Simulation summary

Within HSEsol, Cd substituting for Cu in Sc4AgCu [P4/mmm] (1 in 4) (remark: doubtful) is found to have a total spin magnetic moment of the cell of 11.03 Bohr magnetons. Within PET-OMAD-S (machine-learned potential), In5GaN3PAs2 [Cm] is found to have an arithmetic mean of the Voigt and Reuss shear moduli of 31.96 GPa, an E_Hill of 85.07 GPa, a highest phonon frequency at q = 0 for the cell used in the calculation of 547.7 1/cm, an enthalpy of mixing ΔH_mix from the P31m end members In6N3PAs2 and Ga6N3PAs2 of -38.06 meV/atom, a VRH Poisson's ratio of 0.331 and a HV (empirical estimate) of 4.826 GPa.